Within PBEsol, alpha-Sn2P2O7 [P21/c] (-1.5% biaxial strain in the (001) plane) is found to have a computed minimum direct band gap of 3.174 eV.